First-principles data

We ran rev-vdW-DF2 on the band of the bend of OH bonded to Hf (mixed with the torsion of OH bonded to Si; one mode per cell) at the reacting site after the step Hf-O-H* + TiCl4 → Hf-O-TiCl3* + HCl (earlier: HfCl4 binds at O-H and loses Cl as HCl, then H2O replaces the grafted group's Cl with OH, releasing HCl (three times)) on hydroxylated (101) face of α-cristobalite SiO2 with 4.9 OH nm⁻² present as single silanols (1.6 nm² cell) (remark: such values missed their lab check in r2SCAN+rVV10; the product may have lower forms) and found that its harm. freq. is 469 cm-1.
When the reaction Si-Si + H2 → Si-H + H-Si of one molecule with one Si-Si bond in amorphous SiOₓ with x = 1.75 (modelled as Si40O70) (at one 2.37 Å bond picked for a low transition state and for a low product, with the attacked Si bonded to 3 O and 1 Si, and the leaving Si to 3 O and 1 Si at angles of 107°, 110° and 112° to the bond) is calculated with rev-vdW-DF2 on r2SCAN+rVV10 geometries (remark: the same calculation in r2SCAN+rVV10 missed its lab check on reaction energies; the glass is a bond-switching model), the energy of reaction from the separated gas molecule and glass, negative when energetically favored is 0.00 eV.
We ran HSE06 on r2SCAN geometries on a Ga atom (bonded to 4 O at 1.81 to 1.89 Å) in amorphous oxide of In and Ga in the atomic ratio 3:1 (defect-free, quenched sample 8) (remark: such values missed their lab check; a learned potential made the glass) and found that its ⁷¹Ga NMR quadrupolar coupling parameter C_Q is -18.6 MHz.
When interstitial H in amorphous In2O3 (in cells of 150 atoms) (150-atom sample no. 2) is calculated with r2SCAN (remark: a learned potential made the glass; not checked against measurements), the average energy across every O site relative to the most stable form found, +1 charge state is 1.03 eV and the standard deviation of the O-site energies, all sites, +1 charge state is 0.43 eV.
We ran HSE06 on a pair made of a hydrogen interstitial defect and a phosphorus monovacancy (H_i–V_P) in zinc-blende gallium phosphide (No. 216) (charge -1, spin 1/2, about Cs symmetry, nucleus: P with 4 Ga at 2.35 to 2.39 Å, 2.39 Å from the atom with the most spin, mean of 2 alike) (remark: the isotropic part lacks core polarization) and found that its ³¹P principal hyperfine coupling constant (smallest in magnitude) is 87.4 MHz, its median-magnitude eigenvalue of A(³¹P) is 90.3 MHz and its ³¹P principal hyperfine coupling constant (largest in magnitude) is 131 MHz.
When the band of the rock of CH3 bonded to N (the 2nd highest in wavenumber of 3 such; 3 modes per cell) at the reacting site after the step O-H* + Hf(NMe2)4 → O-Hf(NMe2)3* + HNMe2 on (0001) surface of β-Si3N4 bearing 6.0 OH and 6.0 NH per square nanometer (1.5 nm² cell) is calculated with r2SCAN+rVV10 (remark: not checked against measurements; the product may have lower forms), the out-of-plane IR intensity per cell is 3.3 km/mol.
When an O atom (bonded to 4 In; 1.77 Å from the defect) at interstitial H (charge -1; as a hydroxyl; nearest metals Zn at 2.5 Å, In at 2.6 Å, In at 2.6 Å, In at 2.7 Å and In at 3.1 Å) in amorphous oxide of In and Zn in the atomic ratio 5:1 is calculated with HSE06 on r2SCAN geometries (remark: such values missed their lab check; a learned potential made the glass; it may ionize in a larger cell; metals trap two of the electrons, and in HSE06 such forms are almost never as stable as charge +1; includes a lasting rearrangement of the glass), the ¹⁷O quadrupolar coupling constant C_Q is -2.94 MHz.
We ran r2SCAN+rVV10 on the removal of one surface atom as SrF2(g) on SrTiO3(001) (tetragonal, TiO2-terminated), starting from the bare surface, with 0.8 O per square nanometre exchanged for 2 F apiece (1.21 nm² cell) (remark: not checked against measurements; an upper bound) and found that its lowest removal energy found among the sites, with any ligands supplied by the surface is 6.16 eV.
We ran HSE06 on a pair made of a tungsten atom occupying a hafnium lattice site and a lanthanum atom occupying a hafnium lattice site (W_Hf–La_Hf) in monoclinic hafnia (No. 14) (in its lowest form at each charge) (remark: not checked against measurements) and found that its defect relaxation volume for q = 0 is 8.8 Å3.
We ran r2SCAN+rVV10 on rescaled r2SCAN geometries on the bound vacancy–chlorine pair in hafnium (No. 194) (Cl next to 5 Hf, including the vacancy's formation, Cl taken from Cl2 gas) (remark: not checked against measurements) and found that its heat of solution without zero-point correction is 0.56 eV and its impurity solution energy after r2SCAN zero-point correction is 0.59 eV.
When an adsorbed Ti monomer on the clean (001) surface of beta-Mo2N is calculated with transition-state theory on RPBE with rev-vdW-DF2's prefactor (remark: the same calculation in r2SCAN+rVV10 missed its lab check on barriers), the rate constant k_hop(25 °C) per path, easiest direction is 12000 s⁻¹, the rate constant k_hop(100 °C) per path, easiest direction is 630000 s⁻¹, the rate constant k_hop(250 °C) per path, easiest direction is 5.7e+07 s⁻¹ and the rate constant k_hop(400 °C) per path, easiest direction is 6.9e+08 s⁻¹.
When an In atom (bonded to 5 O; 3.85 Å from the defect) at interstitial H (charge +1; as a hydroxyl; nearest metals In at 2.6 Å, In at 2.6 Å, In at 2.6 Å, In at 2.7 Å and Zn at 2.8 Å) in amorphous oxide of In and Zn in the atomic ratio 2:1 is calculated with r2SCAN (remark: not checked against measurements; a learned potential made the glass; includes a lasting rearrangement of the glass; without the cell's charged background, about 0.2 eV higher per unit of positive charge; with the core hole its sign may differ), the initial-state contribution to the In 1s binding energy shift from the average over In atoms in the defect-free film is 0.31 eV and the In 1s binding energy shift in the initial-state approximation, relative to the same atom without the defect is -0.10 eV.
We ran r2SCAN on a Zn atom (bonded to 4 O; 3.81 Å from the defect) (the lower in shift of 2 such) at an O vacancy (charge 0; the missing O was bonded to 2 Ga and 1 Zn; nearest metals Ga at 1.4 Å, Ga at 1.7 Å, Zn at 2.1 Å, Ga at 3.5 Å and Ga at 3.8 Å) in amorphous oxide of Ga and Zn in the atomic ratio 2:1 (remark: not checked against measurements; a learned potential made the glass; with the core hole its sign may differ) and found that its initial-state contribution to the Zn 1s binding energy shift from the average over Zn atoms in the defect-free film is -0.12 eV and its Zn 1s binding energy shift in the initial-state approximation, relative to the same atom without the defect is 0.04 eV.
When the Si–N bond-breaking reaction between HF and Si(NH2)3-NH2 (silicon nitride in the cluster approximation) under aqueous conditions (6 further explicit waters, etchant at 1 mol/L, associative path) is calculated with B3LYP-D4/C-PCM (remark: this method missed its lab check; ωB97M-V's Si-N barriers are far below those from measured etch rates), the Gibbs free energy increase at 25 °C between the two points that define the ωB97M-V barrier is 34.0 kJ mol⁻¹.
We ran HSE06 on r2SCAN+rVV10 geometries on polar orthorhombic (Pca21) HfO2 with Mg on 6.25% of the cation sites and compensating vacancies on 3.12% of the O sites (clamped to the polar phase's (111) plane at 0% biaxial strain, in its own lowest orientation, one quasi-random Hf30Mg2O62 cell) (remark: not checked against measurements) and found that its highest occupied level relative to that of the polar Pca2_1 film, aligned at the anions is 0.00 eV and its E_CBM − E_CBM(polar Pca21 film), aligned at the anions is 0.00 eV.
We ran r2SCAN with HSE06 band edges on a tin atom occupying a titanium lattice site (Sn_Ti) in rhombohedral BTO (with the pure elements as reservoirs) (remark: not checked against measurements) and found that its defect formation enthalpy with the Fermi energy at midgap is 4.77 eV and its stable charge state q at midgap E_F is 0.00 e.
We ran r2SCAN on r2SCAN+rVV10 geometries on a Cl atom (in AlCl2; bonded to Al, and to Ga of the surface) of reacted AlCl3 (split into AlCl2 (on Ga and N) and Cl (on Ga)) on clean GaN(10-10) surface (coverage 1.01 per nm²) (remark: other products may be lower) and found that its ground-state partial charge on Cl from Bader analysis is -0.73 e, its Bader charge of Cl with the core hole (hole charge included) is 0.00 e and its Bader electron gain ΔN of the adsorbate in response to core ionization (overestimates the transferred charge) is 0.24.
When the gas-phase ligand-exchange reaction RhHF5 + AlH3 → RhH2F4 + AlH2F is calculated with ωB97X-D3(BJ) (remark: a species has a lower, rearranged form; a species is a high-lying quartet, not what would really form), the Δ_rS(298 K, 1 bar) is 21.6 J/(mol K) and the zero-point energy difference (products minus reactants) is -9.7 kJ mol⁻¹.
We ran rev-vdW-DF2 on MoF5 adsorbed on Si-terminated Mo3Si(110) precovered with 5.2 I per nm² (1.35 nm² cell) and found that its total net Bader charge summed over the adsorbate atoms is -2.24 e, its change in surface work function after adsorption is 0.49 eV and its highest-frequency harmonic mode of the adsorbate is 601 cm-1.
When an O atom (bonded to 1 H at 0.96 Å and 1 Si at 1.61 Å with an angle of 120°; 3.5 Å into the amorphous SiO2 from the interface) in a stack of SiO2 on 3C-SiC(001) is calculated with HSE06 (remark: one small model of the interface), the IAO atomic charge of oxygen in the electronic ground state is -0.86 e.
When the reaction HF(g) → F(surface) + 1/2 H2(g) on initially clean Si(111)-(2×2) adatom–rest-atom surface after adsorption of 3.9 F atoms per nm² (1.53 nm² cell) is calculated with rev-vdW-DF2//r2SCAN+rVV10 (remark: r2SCAN+rVV10 missed its lab check on metals), the average ΔE of reaction over the coverage range from zero to the present coverage is -1.86 eV.
We ran r2SCAN+rVV10 on rev-vdW-DF2 geometries on an ordered monolayer of the alcohol C10H5F17O (R-OH → RO* + H*, R = 1H,1H,2H,2H-perfluorodecyl, H* on a surface anion) on rutile GeO2, clean (110) surface (remark: this kind of calculation missed its lab check; sensitive to the slab's thickness; at one density or more, protons moved, so the layer isn't quite the equation's product) and found that its most favourable monolayer density in terms of energy per molecule (of 2.24, 2.8 and 3.74) is 2.80 molecules/nm².
When Tc on Ga's site in beta-Ga2O3 (C2/m) (charge +3, spin 1/2, on the Ga site with 4 O at a mean 1.84 Å, about Cs symmetry, nucleus: Ga with 6 O at 1.91 to 2.20 Å, 3.49 Å from the atom with the most spin, mean of 2 alike) is calculated with HSE06 (remark: the isotropic part lacks core polarization), the isotropic hyperfine parameter a(⁶⁹Ga) is 2.16 MHz and the ⁶⁹Ga anisotropic hyperfine parameter b (A∥ = a + 2b) is 0.45 MHz.
We ran PBEsol on the band of the O-H stretch of weakly hydrogen-bonded OH bonded to Al (one mode per cell) at the reacting site after the step O-H* + HfCl4 → O-HfCl3* + HCl on OH-terminated amorphous Al2O3 (7.2 OH nm⁻²) (1.1 nm² cell) (remark: not checked against measurements; one small patch, and a learned potential made the glass; other bonds also changed, which the equation doesn't show; the product may have lower forms) and found that its out-of-plane IR intensity per cell is 0.2 km/mol.
When a Zn atom (bonded to 4 O; to 5 O without the defect; 2.71 Å from the defect) at interstitial H (charge +1; as a hydroxyl; nearest metals Ga at 2.3 Å, Zn at 2.4 Å, Ga at 2.4 Å, Ga at 2.6 Å and Zn at 2.7 Å) in amorphous oxide of Ga and Zn in the atomic ratio 1:2 is calculated with LAK on r2SCAN geometries (remark: such values missed their lab check; a learned potential made the glass), the zinc-67 quadrupolar coupling C_Q is 18.7 MHz.
When an O atom (bonded to 2 In, 1 Ga and 1 Zn; 3.20 Å from the defect) at an O vacancy holding one H (charge -1; as H on metal; the missing O was bonded to 3 In and 1 Zn; nearest metals In at 1.8 Å, In at 2.2 Å, Zn at 2.2 Å, In at 2.3 Å and Zn at 3.7 Å) in amorphous InGaZnO_x (In/Ga/Zn molar ratio 2/1/2) is calculated with r2SCAN (remark: not checked against measurements; a learned potential made the glass; it may ionize in a larger cell; metals trap two of the electrons, and in HSE06 such forms are almost never as stable as charge +1; without the cell's charged background, about 0.2 eV higher per unit of positive charge; with the core hole its sign may differ), the initial-state contribution to the O 1s binding energy shift from the average over O atoms in the defect-free film is -0.27 eV and the O 1s binding energy shift in the initial-state approximation, relative to the same atom without the defect is 0.20 eV.
When MoHCp(CO)3 adsorbed on Mo(110) precovered with 9.1 CO per nm² (1.75 nm² cell) is calculated with rev-vdW-DF2 (remark: this method missed its lab check on clean surfaces), the energy of adsorption (negative = exothermic) is -4.14 eV.
When an O atom (bonded to 4 Zn; to 3 Zn without the defect; 3.91 Å from the defect) at an O vacancy with one H 2.9 Å away (charge -1; as H on metal; the missing O was bonded to 4 Zn; the metals nearest to the vacant site are Zn at 1.1 Å, Zn at 1.6 Å, Zn at 2.2 Å, Zn at 3.2 Å and Zn at 3.3 Å) in amorphous InGaZnO_x (In/Ga/Zn molar ratio 1/1/4) is calculated with HSE06 on r2SCAN geometries (remark: such values missed their lab check; a learned potential made the glass; metals trap two of the electrons, and in HSE06 such forms are almost never as stable as charge +1; includes a lasting rearrangement of the glass), the ¹⁷O quadrupolar coupling constant C_Q is 1.39 MHz.
We ran optB86b-vdW on r2SCAN geometries on substitutional Ag on the N site in N3Nb4 (I4/mmm) (lowest-energy inequivalent site) (remark: not checked against measurements) and found that its solution energy of Ag relative to bulk Ag and N2 is 8.52 eV.
We ran ωB97M-V/SMD//B3LYP-D4 on aqueous silicon–hydrogen bond oxidation in the Si(SiH3)3–H cluster model of Si with H2O2 as the oxidizer (3 further explicit waters, etchant at 1 mol/L, one-step oxidation) (remark: this method missed its lab check) and found that its Δ‡G at 25 °C (greatest increase from the reactants or any preceding local minimum) is 147.4 kJ mol⁻¹, its log10 of the Eyring rate constant per bond (s⁻¹) at 25 °C and 1 M etchant is -13.0 and its decimal logarithm of the second-order Eyring rate coefficient per bond in dm³ mol⁻¹ s⁻¹ at 25 °C and infinite dilution is -13.0.
We ran LAK with a full core hole on r2SCAN geometries on an O atom (neighbours Ga at 1.83 Å (which has 4 O), In at 2.03 Å (5 O), In at 2.24 Å (6 O)) in amorphous oxide of In and Ga in the atomic ratio 1:1 (defect-free, quenched sample 5, 1 eV broadening, energy scale calibrated to ZnO's measured peak) (remark: such values missed their lab check; a learned potential made the glass) and found that its oxygen K-edge XAS onset (0.25 Mb cross-section threshold) is 531.60 eV, its center of gravity of the O K-edge absorption from 528 to 548 eV is 538.30 eV, its X-ray absorption peak energy E_p (O K edge, 1st of 2 peaks) is 534.7 eV and its photon energy of O K-edge absorption peak 2 of 2 is 541.4 eV.
When Cu substituted for one N atom 2.1 Å below the TiN(100) surface is calculated with rev-vdW-DF2, the h_Cu above the clean-surface top atomic plane is -1.95 Å, the shift of Cu from its lattice site is 0.19 Å, the Cu–Ti nearest-neighbour distance is 2.25 Å, the atoms-in-molecules (AIM) charge of copper is -1.03 e and the max. host atom displacement is 0.46 Å.